Ba-Sr-Au compound BaSrAu in P2/m by rVV10 (remark: doubtful: it includes the strain energy of another functional's geometry) => energy of mixing from Ba2Au and Sr2Au in the P-3m1 structure 2.539 meV/atom